formula & space group & functional & result \\
\hline
ZrCuZnSn & Pmmm & r2SCAN meta-GGA & worst-axis ρ$_{0λ}$ 17.7 ×10⁻¹⁶ Ω m² \\
Ti$_{8}$Ge$_{2}$C$_{3}$N$_{3}$ & P-3m1 & r2SCAN meta-GGA & worst-axis ρ$_{0λ}$ 44.5 ×10⁻¹⁶ Ω m² \\
Y-Cu-Ga-Sn compound Y$_{2}$Cu$_{4}$Ga$_{3}$Sn & P-4m2 & r2SCAN meta-GGA & worst-axis ρ$_{0λ}$ 16.6 ×10⁻¹⁶ Ω m² \\
Ca-Au-Ga compound CaAu$_{2}$Ga$_{5}$ & Immm & r2SCAN meta-GGA & worst-axis ρ$_{0λ}$ 17.5 ×10⁻¹⁶ Ω m² \\
Y-Au-Zn compound Y$_{3}$Au$_{2}$Zn & P4/mmm & r2SCAN meta-GGA & worst-axis ρ$_{0λ}$ 16.4 ×10⁻¹⁶ Ω m² \\
Y-Mg compound YMg$_{5}$ & P-62m & r2SCAN meta-GGA & worst-axis ρ$_{0λ}$ 19.5 ×10⁻¹⁶ Ω m² \\
palladium indium phosphide (Pd$_{3}$InP) & P1 & r2SCAN meta-GGA & worst-axis ρ$_{0λ}$ 35.1 ×10⁻¹⁶ Ω m² \\
Ni5GaAl4 & P4/mmm & r2SCAN meta-GGA & worst-axis ρ$_{0λ}$ 8.58 ×10⁻¹⁶ Ω m² \\
Mg9InSn2 & P4/mmm & r2SCAN meta-GGA & worst-axis ρ$_{0λ}$ 14.1 ×10⁻¹⁶ Ω m² \\
Ag$_{4}$Te$_{3}$Se$_{2}$ & C2/m & r²SCAN+rVV10 & worst-axis ρ$_{0λ}$ 137 ×10⁻¹⁶ Ω m² \\
Th-Ni compound Th$_{2}$Ni$_{7}$ & R-3m & r2SCAN meta-GGA & worst-axis ρ$_{0λ}$ 26.2 ×10⁻¹⁶ Ω m²; current spin polarisation P 18 % \\
Ti6Rh5Ga & Immm & r2SCAN meta-GGA & worst-axis ρ$_{0λ}$ 19.3 ×10⁻¹⁶ Ω m² \\
Mg-Zr-Rh compound Mg$_{4}$ZrRh$_{5}$ & P4/mmm & r2SCAN meta-GGA & worst-axis ρ$_{0λ}$ 13.5 ×10⁻¹⁶ Ω m² \\
Mg-In-Ga compound Mg$_{3}$In$_{2}$Ga$_{2}$ & P-1 & r2SCAN meta-GGA & worst-axis ρ$_{0λ}$ 14.5 ×10⁻¹⁶ Ω m² \\
La-Y-Ag compound LaY$_{2}$Ag & P4mm & r2SCAN meta-GGA & worst-axis ρ$_{0λ}$ 127 ×10⁻¹⁶ Ω m² \\
Ba-Rh-In compound BaRh$_{2}$In$_{9}$ & P6/mmm & r2SCAN meta-GGA & worst-axis ρ$_{0λ}$ 47.6 ×10⁻¹⁶ Ω m² \\
Ca-Pt-Zn compound Ca$_{2}$Pt$_{2}$Zn$_{15}$ & R-3m & r2SCAN meta-GGA & worst-axis ρ$_{0λ}$ 23.4 ×10⁻¹⁶ Ω m² \\
Y-Sc-Ir-Ga compound Y$_{2}$ScIr$_{4}$Ga$_{3}$ & P-4m2 & r2SCAN meta-GGA & worst-axis ρ$_{0λ}$ 20.4 ×10⁻¹⁶ Ω m² \\
Sc$_{4}$Sb$_{2}$AsTe & P2/m & r2SCAN meta-GGA & worst-axis ρ$_{0λ}$ 26.6 ×10⁻¹⁶ Ω m² \\
Y2Fe3Ir & P63/mmc & r2SCAN meta-GGA & worst-axis ρ$_{0λ}$ 35.2 ×10⁻¹⁶ Ω m²; current spin polarisation P 53 % \\
lead lanthanum protactinium oxide (PbLaPaO$_{2}$) & I4mm & r2SCAN meta-GGA & worst-axis ρ$_{0λ}$ 59.5 ×10⁻¹⁶ Ω m²; current spin polarisation P -54 % \\
NbV3Mo6 & P-1 & r2SCAN meta-GGA & worst-axis ρ$_{0λ}$ 12.6 ×10⁻¹⁶ Ω m² \\
Mg-Zn-Al compound Mg$_{3}$ZnAl & C2/m & r2SCAN meta-GGA & worst-axis ρ$_{0λ}$ 14.5 ×10⁻¹⁶ Ω m² \\
HoMn2Ge2 & I4/mmm & r2SCAN meta-GGA & worst-axis ρ$_{0λ}$ 37.2 ×10⁻¹⁶ Ω m² \\